## orthorhombic (Pca2_1) Hf$_{0.5}$Zr$_{0.5}$O$_{2}$(001) ferroelectric capacitor with V(110) electrodes at zero bias, 8 cation planes thick, ordered alloy, bcc V strained to fit the film, abrupt single-domain model, polarization counted from cubic fluorite, planes counted from the interface that the polarization points away from
r2SCAN+rVV10 results
remark: not checked against measurements
Fermi-level density of states of cation layer 7: 0.034 per eV per cation
Fermi-level density of states of cation layer 8: 0.32 per eV per cation

## decomposition of adsorbed Co(CH$_{3}$N(CH$_{3}$)CH$_{2}$CHN(CH$_{3}$)CH$_{3}$)Cl$_{2}$ into adsorbed CoCl$_{2}$ and adsorbed CH$_{3}$N(CH$_{3}$)CH$_{2}$CHN(CH$_{3}$)CH$_{3}$ on the Si-terminated (111) surface of CoSi$_{2}$
harmonic transition-state theory on rev-vdW-DF2 results
remark: this method missed its lab check on barriers; the barrier may be far too high, as the path may not begin at the reactant's lowest pose; no saddle was found on the path
300 °C reverse rate constant per site at unit coverages, log10(k/s⁻¹): 3.9

## GaAl7N8 (space group Cm), C on Ga's site, an ordered alloy
r²SCAN results
N$_{unpaired}$ (q = +1): 0.0
N$_{unpaired}$ (q = 0): 1
N$_{unpaired}$ (q = -1): 0.0
m$_{loc}$(C), q = 0, PAW-sphere projection: 0.44 μ_B

## interstitial O near the interface of amorphous Al2O3 on amorphous InGaZnO4, 1.5 Å into the amorphous InGaZnO4 from interface 1, bonded to 1 O at charge +2, bonded to 1 Al + 1 Ga at charge -2
HISS results
remark: one site in one model; includes a wider rearrangement of the stack; not converged with the cell's size; its depth differs with its charge; the same calculation in HSE06 missed its lab check
U_eff = E(q+1) + E(q−1) − 2E(q) at q = 0: 0.37 eV

## D019 Cd$_{3}$Mg, r2SCAN-relaxed structure
r²SCAN results
ρ₀λ product along a (constant mean free path approximation): 13.0 ×10⁻¹⁶ Ω m²
ρλ along the c axis at constant λ: 12.3 ×10⁻¹⁶ Ω m²
resistivity × mean free path (constant MFP, based on direction-averaged conductivity): 12.8 ×10⁻¹⁶ Ω m²

## the first transition state in the aqueous cleavage of the Si-C bond of Si(OH)3-CH2Cl (a cluster model of a low-k film, as made or after a plasma) by water, 3 further explicit waters, in pure water, associative path; at this point: Si-O forms
B3LYP-D4/C-PCM results
Si–C distance to the leaving group: 1.887 Å
magnitude of the imaginary frequency ν‡: 122 1/cm
length of the partially formed Si-O bond: 2.300 Å
bond angle between the attacking and departing groups: 79 °

## one Co atom on free-standing pristine monolayer 1T-PtS2, where it lands
r2SCAN+rVV10 results
remark: this method missed its lab check
distance from the sheet's mid-plane: 2.52 Å

## ZnGaInO$_{4}$ (space group P2/m), In monovacancy (VIn), cations ordered, In site, first shell of 6 O with mean distance 2.19 Å, m$_{tot}$ = 1 μB at q = 0 and 2 μB at q = -1, metastable (not lowest-energy) state at q = 0
DD-r2SCAN results
remark: may be a broken-symmetry spin state; one charge is never the lowest (negative U); from an extrapolated curve; such values missed their lab check
relaxation energy in charge state 0, from the equilibrium geometry of charge state -1: 1.32 eV
Huang–Rhys factor in charge state 0, starting from the geometry of charge state -1: 44

## In replacing one Ni atom in the topmost atomic layer of the Ni-terminated (100) surface of δ-Ni$_{2}$Si, b < a < c setting, In relaxes off-site
rev-vdW-DF2 results
height of In relative to the top atomic plane of the clean surface: 0.91 Å
off-centre displacement of the indium atom: 0.92 Å
r(In–nearest Si): 2.82 Å
r(In–nearest Ni): 2.87 Å
Bader net atomic charge Q(In): 0.35 e
largest shift in a host atom's position: 0.32 Å

## amorphous InGaZnO_x (In/Ga/Zn molar ratio 5/1/3), O atom (bonded to 3 In and 1 Zn; 2.56 Å from the defect) (the higher in coupling of 2 such) at interstitial H (charge -1; as H on metal; nearest metals In at 1.9 Å, In at 1.9 Å, In at 2.5 Å, In at 2.8 Å and Zn at 3.3 Å)
HSE06 on r2SCAN geometries results
remark: such values missed their lab check; a learned potential made the glass; usually not the lowest form at this charge
¹⁷O NMR quadrupolar coupling parameter C_Q: 4.62 MHz

## 0.25 ML O(fcc)/Ir(111)-(2×2), S atom (bonded to H and C, and to Ir of the surface) of intact adsorbed MeSH, adsorption density 0.98 nm⁻²
PBEsol ΔSCF on r2SCAN+rVV10 geometries results
remark: not checked against measurements
core-level S 2p3/2 binding-energy shift (relative to S bonded to H and C in gaseous MeSH, after adding the adsorbate-free surface's work function): -0.16 eV

## single Nb atom on freestanding 1H-NbS$_{2}$ monolayer with an S divacancy formed by removing the top and bottom S atoms of one column
r2SCAN+rVV10 on rev-vdW-DF2 geometries results
remark: not checked against measurements; a trap on the path costs more to leave; noisy, as this method makes the sheet falsely magnetic
ΔE‡ for passage through the sheet, relative to the landing site: 1.68 eV